tetragonal CuY4Zn (No. 123), constrained to the Y4AgZn lattice | r²SCAN | density of states N(E) averaged over approximately E_F ± 0.2 eV: 1.117 states/eV per atom